Compound  Symmetry  Functional  N(EF) with SOC [per eV per atom]
Au1 Ba1 Si3 Y1  Fmmm, no. 69  DFT-r2SCAN  0.40